DFT results

| Compound | System | Method | Remark | Result |
|---|---|---|---|---|
| CH3NH_ad → CH3_ad + NH_ad on ZrSi2(021) (Si-term., c < a < b) | - | RPBE//rev-vdW-DF2 | not checked against measurements | reaction energy with each species adsorbed separately -0.62 eV |
| Al(CH3)3Cl* → Al(CH3)2Cl* + CH3* on Al-terminated RuAl(100) | - | rev-vdW-DF2 | this method puts whole depositions too far uphill; an adsorbate has partly split | reaction energy with each species adsorbed separately -0.18 eV |
| the reaction Al(Me-amd)* → Al* + Me-amd* on Rh(111) | Me-amd: N,N'-dimethylacetamidinate | optB88-vdW//rev-vdW-DF2 | this method puts whole depositions too far uphill | reaction energy with each species adsorbed separately 0.58 eV |
| CH2* → CH* + H* on the Si-terminated NiSi2(111) surface | - | RPBE//rev-vdW-DF2 | not checked against measurements | reaction energy with each species adsorbed separately 0.48 eV |
| the reaction CH2C(C)CHC* → CH2CCHC* + C* on Ru(0001) precovered with 9.8 O per nm² | 1.02 nm² cell | r²SCAN+rVV10//rev-vdW-DF2 | not checked against measurements; the layer rearranges into a higher form than its reference, and a lower one may exist | reaction energy with each species adsorbed separately 0.96 eV |
| the reaction cyclo[CH2CH2CHCHCH]* → CpH* + H* on Al/Sc-terminated Al3Sc(111) | - | r²SCAN+rVV10//rev-vdW-DF2 | not checked against measurements | reaction energy with each species adsorbed separately -0.24 eV |
| InP(100)-(2×2), ending in P dimers with one H each | etch step *In + *PH2 + HF(g) → *In-F + PH3(g) (HF turning PH2 into PH3; once the site has reacted with 1 HF), 1.39 nm² cell | RPBE//r²SCAN+rVV10 | not checked against measurements; the product is barely a minimum | reaction energy from the separated reactants to the adsorbed products, before desorption 0.19 eV |
| hydroxylated rutile SnO2(110) with 4.7 terminal OH and 4.7 bridging OH per nm² | reaction O-H* + O-Sn(NMe2)3* → (O)2Sn(NMe2)2* + HNMe2 (later ligand exchange; following O-H* + Sn(NMe2)4 → O-Sn(NMe2)3* + HNMe2; the grafted Sn is bonded to one O and one OH of the surface), 1.29 nm² surface cell | RPBE//r²SCAN+rVV10 | not checked against measurements; other bonds change too; sensitive to the slab's thickness | ΔE to the non-interacting products (reaction energy) -0.37 eV; ΔEr to the adsorbed product state, prior to desorption -0.24 eV; desorption energy of the gas-phase product -0.13 eV |
| CoSi(100), Co/Si-terminated: C2H6* → 2 CH3* | - | rev-vdW-DF2 | not checked against measurements | reaction energy with each species adsorbed separately -0.02 eV |
| a-InGaZnO4 with a surface OH coverage of 6.9 per nm² | reaction BuSH → SBu* + H* (by S-H scission; BuSH = butanethiol), 1.16 nm² supercell | optB88-vdW//r²SCAN+rVV10 | not checked against measurements; one patch of a glass that a learned potential made; the slab has a lower form | reaction energy to the adsorbed products, relative to the separated reactants -1.87 eV |
| Si44N62H26 supercell representing amorphous SiN:H with 20 at% H | reaction Si-N + H2 → Si-H + H-N of one molecule with one Si-N bond, one representative bond, d(Si–N) = 1.71 Å, forming ∠Si–N–Si = 117° and 126°, attacked Si bound to 4 N, leaving N to 3 Si | PBE0-D3(BJ) on r²SCAN+rVV10 geometries | the same calculation in r2SCAN+rVV10 missed its lab check on reaction energies; the glass is a bond-switching model; the attacked bond doesn't fully break | energy of reaction from the separated gas molecule and glass, negative when energetically favored 1.80 eV |
| SiH3SiH2(a) → SiH3(a) + SiH2(a) on the (110) face of CsCl-prototype RuSi terminated by both Ru and Si | - | rev-vdW-DF2 | not checked against measurements; a bond is so stretched that an adsorbate may be little more than its pieces | reaction energy with each species adsorbed separately 0.23 eV |